Computed values

Ru (P6<sub>3</sub>/mmc), interstitial carbon paired with off-centre substitutional fluorine on the ruthenium site, 96-site supercell, 3.54 Å apart, sharing no host neighbours, C beside 6 Ru, F beside 3 Ru | r²SCAN | displacement of F off the lattice site 0.71 Å